When the reaction Mo((CH3)3CNH)(NH2)* → Mo((CH3)3CNH)(NH)* + H* on Mo/N-terminated β-Mo2N(001) is calculated with optB88-vdW//rev-vdW-DF2 (remark: the same calculation in rev-vdW-DF2 missed its lab check; the program warned about an electronic state), the forward barrier E<sub>a</sub>,fwd, referenced to the adsorbed reactant is 1.30 eV.
When *CCHCHCHC → *CHCHC + *CHC on the Si-terminated (111) facet of NiSi<sub>2</sub> is calculated with rev-vdW-DF2 (remark: this method missed its lab check; the surface itself rearranges), the forward barrier E<sub>a</sub>,fwd, referenced to the adsorbed reactant is 1.20 eV.
We ran r2SCAN+rVV10//rev-vdW-DF2 on the CH<sub>3</sub>CH* fragmentation step giving CH<sub>3</sub>* + CH* on an Ru(10-11) slab (remark: the same calculation in rev-vdW-DF2 missed its lab check) and found that its forward barrier E<sub>a</sub>,fwd, referenced to the adsorbed reactant is 0.99 eV.
We ran r2SCAN+rVV10//rev-vdW-DF2 on the H-transfer step from adsorbed CH<sub>3</sub>C(CH)OH to the Mo(110) surface, CH<sub>3</sub>C(CH)OH* → CH<sub>3</sub>C(CH)O* + H* (remark: the same calculation in rev-vdW-DF2 missed its lab check) and found that its forward barrier E<sub>a</sub>,fwd, referenced to the adsorbed reactant is 0.51 eV.
We ran optB88-vdW//rev-vdW-DF2 on CH<sub>3</sub>NCNCH<sub>3</sub>* → CH<sub>3</sub>NCNCH<sub>2</sub>* + H* on the Si-terminated CoSi<sub>2</sub>(111) surface (remark: the same calculation in rev-vdW-DF2 missed its lab check) and found that its forward barrier E<sub>a</sub>,fwd, referenced to the adsorbed reactant is 1.66 eV and its E<sub>TS</sub> relative to the gas-phase reactant is -0.74 eV.
We ran r2SCAN+rVV10//rev-vdW-DF2 on *Al(CH<sub>2</sub>CHCH<sub>2</sub>)I<sub>2</sub> → *Al(CH<sub>2</sub>CHCH<sub>2</sub>)I + *I on the Al/Ir-terminated IrAl(110) facet (remark: the same calculation in rev-vdW-DF2 missed its lab check) and found that its forward barrier E<sub>a</sub>,fwd, referenced to the adsorbed reactant is 0.19 eV and its E<sub>TS</sub> relative to the gas-phase reactant is -3.99 eV.
We ran r2SCAN+rVV10//rev-vdW-DF2 on the reaction Ti(CH3)2Cp2* → Ti(CH3)Cp2* + CH3* on Si-terminated C54-TiSi2(111) precovered with 8.8 Si per nm² (1.82 nm² cell) (remark: the same calculation in rev-vdW-DF2 missed its lab check on clean surfaces' barriers; a pose with a barely broken bond is lower; an adsorbed state may be short-lived; the search may have missed a lower arrangement of the layer; the top lies below the separated reactants or products) and found that its forward barrier E<sub>a</sub>,fwd, referenced to the adsorbed reactant is -0.03 eV.
We ran optB88-vdW//rev-vdW-DF2 on the reaction cyclo[CCCHCHCH]* → CHCHCHCC* on Ni/Si-terminated NiSi(111) precovered with 13.0 Si per nm² (1.16 nm² cell) (remark: the same calculation in rev-vdW-DF2 missed its lab check on clean surfaces' barriers; the surface itself rearranges) and found that its forward barrier E<sub>a</sub>,fwd, referenced to the adsorbed reactant is 2.06 eV, its reverse activation barrier from the adsorbed product is 1.04 eV and its transition-state energy relative to that on the clean surface, both referenced to the gas phase is 0.02 eV.
When the dissociation of adsorbed PH into H and P adatoms on Si-terminated PtSi(011) (lattice constants b < a < c) is calculated with optB88-vdW//rev-vdW-DF2 (remark: the same calculation in rev-vdW-DF2 missed its lab check), the forward barrier E<sub>a</sub>,fwd, referenced to the adsorbed reactant is 0.61 eV.
We ran optB88-vdW//rev-vdW-DF2 on the reaction Rh(acac)3* → Rh(CH3C(O)CHC(CH2)O)(acac)2* + H* on Rh(111) precovered with 5.1 O per nm² (1.57 nm² cell, acac: acetylacetonate) (remark: the same calculation in rev-vdW-DF2 missed its lab check on clean surfaces' barriers) and found that its forward barrier E<sub>a</sub>,fwd, referenced to the adsorbed reactant is 0.48 eV and its transition-state energy relative to that on the clean surface, both referenced to the gas phase is 0.75 eV.
When *Al(CH<sub>3</sub>)<sub>2</sub>ClF → *Al(CH<sub>3</sub>)<sub>2</sub>Cl + *F on the Al/Rh-terminated RhAl(110) facet is calculated with RPBE//rev-vdW-DF2 (remark: only an estimate, as no saddle converged), the forward barrier E<sub>a</sub>,fwd, referenced to the adsorbed reactant is 1.05 eV.
When Al(N(CH<sub>3</sub>)<sub>2</sub>)2Br* → Al(N(CH<sub>3</sub>)<sub>2</sub>)Br* + N(CH<sub>3</sub>)<sub>2</sub>* on the Al-terminated γ-TiAl(110) surface is calculated with r2SCAN+rVV10//rev-vdW-DF2 (remark: the same calculation in rev-vdW-DF2 missed its lab check; the slab's lower magnetic state isn't used), the forward barrier E<sub>a</sub>,fwd, referenced to the adsorbed reactant is 0.88 eV and the E<sub>TS</sub> relative to the gas-phase reactant is -2.18 eV.